Calculated properties

A vacancy of Zr in monoclinic ZrO2 [P21/c] (charge -1, spin 1/2, about C1 symmetry, nucleus: Zr with 7 O at 2.04 to 2.39 Å, 3.34 Å from the atom with the most spin) was studied in hybrid DFT (HSE06) (remark: the state is in doubt; the isotropic part is numerically unsure by about 3 MHz; the isotropic part lacks core polarization), where its principal ⁹¹Zr hyperfine value (smallest in size) equals 2.22 MHz, its principal ⁹¹Zr hyperfine value (middle in size) equals 2.74 MHz and its principal ⁹¹Zr hyperfine value (largest in size) equals 2.87 MHz.